Computed values

| Crystal | Symmetry | System | Functional | Remark | Result |
|---|---|---|---|---|---|
| Cu3Au-type Pt₃Sn | - | Cu(Sn), 1 in 8 | r2SCAN+SOC | - | substitutional energy 0.97 eV |
| GaIr₂SnSr | Cmme | - | vdW-DF | - | density of states N(E) averaged over approximately EF ± 0.4 eV 0.435 states/eV per atom |
| Ca₂SrZn₃(1 0 1) surface | P4/mmm | 10.5 Å film | DFT (PBEsol) | - | density of states N(E) averaged over approximately EF ± 0.2 eV 0.585 states/eV per atom |
| S₆Se₄Sn₃Ti₂ | C2/m | sheet, 2 layers | rVV10 | - | average nearest-neighbor distance 2.535 angstrom; z_max − z_min of the atomic positions 9.319 angstrom; avg. interlayer spacing 6.041 angstrom |
| Se₁₀Sn₃Zr₂ | C2/m | - | DFT-LDA | - | electron effective mass 0.72 m_e |
| Zn3Al3As2PS3 | Cm | - | HSE06 hybrid DFT | - | computed bandgap energy 2.53 eV |
| BiPt₂Y₂ | P4/mbm | - | HSE06 hybrid DFT | doubtful: it includes the strain energy of another functional's geometry | formation enthalpy -1.24 eV per atom |
| Ge6Si5C | Cm | - | PET-OMat-S (machine-learned potential) | - | formation enthalpy 0.21 eV per atom |
| Ga₂SeTe | - | V(Te)⁰ in a sheet, 32-atom cell | r2SCAN+D3(BJ) | - | electron affinity (EA) 4.19 eV |
| Ga₃GdPd₂ | P6/mmm | - | optB88-vdW+U | - | magnetization M 1.19 μ_B/atom |
| Sc2Fe3Al | P63/mmc | (10-10) surface, 4.3 Å film | PET-OMat-S (machine-learned potential) | - | surface energy σ 1.69 J m-2 |
| Co₂Ni₆Pd(0 0 1) surface | C2/m | 21.3 Å film | HSE06 hybrid DFT | doubtful: it includes the strain energy of another functional's geometry | surface energy σ 1.96 J m-2 |
| Ga₄MgO₈Zn | R3m | V(O)⁰ (next to 4 Ga), 28-atom cell, from the pure elements | MACE-MPA-0 (machine-learned potential) | - | E_f 5.40 eV |
| Fe₆Ge₂P | P6̄2m | - | r2SCAN meta-GGA | - | formation enthalpy -0.11 eV per atom |
| Mo₄Ta₂TiW₂(1 0 0) surface | C2/m | 19.2 Å film | HSE06 hybrid DFT | - | computed bandgap energy 0.00 eV |
| Ag₃Al₃Cu | I4mm | - | WC | - | density of states N(E) averaged over approximately EF ± 0.4 eV 0.288 states/eV per atom |
| Cr3Si-type AlMo₃ | - | Nb(Al), 1 in 8 | PET-MAD-S 1.6 (machine-learned potential) | - | substitutional energy 1.69 eV |
| filled beta-Mn-type Mo₃NPt₂(0 0 1) surface | - | 5.1 Å film | r2SCAN meta-GGA | - | work function Φ 4.57 eV |
| AgCl₆Fr₂Sc | Fm3̄m | - | HISS+SOC | - | computed minimum direct energy gap 5.881 eV |
| Na₅O₆Pu | C2/m | F(O) (site 1 of 2), 1 in 18 | HSE06 hybrid DFT | doubtful | computed largest spacing between adjacent energy levels near the Fermi level 2.739 eV |
| CdO | P63/mmc | (0001) surface, 9.5 Å film | r2SCAN meta-GGA | - | valence band maximum below the vacuum level 5.45 eV |
| InLi₂SbSe₄(1 0 0) surface | I4̄m2 | 11.1 Å film | DFT (PBEsol) | - | computed bandgap energy 0.00 eV |
| AlGaP₂ | P3m1 | V(P)⁰ (site 7 of 8), 48-atom cell, from the pure elements | HSE06 hybrid DFT | doubtful: it includes the strain energy of another functional's geometry | E_f 4.57 eV |
| AlCu₄Ga₃O₈ | P2/m | Pb(Cu) (site 1 of 2), 1 in 8 | DFT (PBEsol) | - | substitutional energy 1.16 eV |
| Hf₂SSe₅Zr | Cm | - | DFT-LDA | - | hole effective mass (harmonic mean over directions) 0.287 m_e |
| Ba₂CuSi₃ | Fmmm | - | HSE06 hybrid DFT | - | mean atomic volume 25.3 Å^3/atom |
| As₆BaGe₇P₆ | P1̄ | - | rVV10 | - | computed bandgap energy 0.79 eV |
| Li₂Se₂Sr(112̄0) surface | P3̄m1 | 10.7 Å film | DFT-LDA | - | valence band maximum below the vacuum level 5.01 eV |
| Al₂CaS₂Se₂ | Cccm | S(Se)⁰, 56-atom cell | HSE06 hybrid DFT | - | average outward breathing displacement of the defect's nearest neighbours -0.046 angstrom; max. displacement of host atoms 0.062 angstrom |
| BaLi₂Mg₂Si₂(101̄0) surface | R3̄m | 3.9 Å film | DFT (PBEsol) | - | surface energy σ 0.87 J m-2 |
| demicheleite-(Cl) (BiClS) | - | V(Bi)⁰, 24-atom cell, from the pure elements | MACE-MPA-0+D3(BJ) (machine-learned potential) | doubtful: it relaxed to a cell whose proportions differ from the given one's by over 8% | E_f 2.98 eV |
| AlInScY | P4mm | Y(In)⁰, 32-atom cell, from the pure elements | DFT (PBEsol) | - | E_f 1.22 eV |